First-principles data

Sc2InN [No. 194] by DFT-HSE06 => DOS near EF (about ±0.2 eV) 0.431 states/eV per atom
ordered Ga0.5Al0.5As [No. 166] by PET-MAD-S 1.6 (machine-learned potential) (remark: without LO-TO splitting) => highest Γ-point phonon frequency 246 cm-1